{"compound": "Fddd TiSi2(001) on Fm-3m CaO(100)", "method": "r2SCAN+rVV10 with HSE06 band edges", "remark": "this method failed a lab check: a barrier's change between two metals on one substrate", "electron barrier [eV]": 1.49, "hole barrier [eV]": 3.82}
{"compound": "a-Al2O3/Ti3Al interface", "method": "DFT-r2SCAN", "remark": "a learned potential made the glass", "work function of the parted electrode [eV]": 3.589, "unrelaxed work of separation [J/m²]": 2.942}